Computed values

| compound | symmetry | case | method | remark | formation enthalpy [eV atom⁻¹] |
|---|---|---|---|---|---|
| trigonal Mg₂CdZn₃O₆ | P3m1, #156 | - | r2SCAN | - | -1.94 |
| 6R-TaSe2 | R3m | sheet, 1 layer | PBE | doubtful: it includes the strain energy of another functional's geometry | -0.79 |
| rhombohedral MgSnAs₂ | R3m, #160 | - | PET-OMAD-S (machine-learned potential) | - | -0.22 |
| orthorhombic AuCuAl₄ | Cmme, #67 | - | PBEsol | - | -0.19 |
| monoclinic ordered Sn₀.₅Ge₄Si₁.₅Pb | Cm, #8 | - | PET-OMat-S (machine-learned potential) | - | 0.15 |
| SnGe | F-43m | - | PBE | - | 0.02 |
| orthorhombic Ba₃ZrTiSnO₉ | Amm2, #38 | - | SevenNet-0 (machine-learned potential) | - | -2.88 |
| monoclinic ordered Hf₀.₈Zr₀.₂Se₂ | C2/m, #12 | - | r2SCAN+D3(BJ) | - | -1.57 |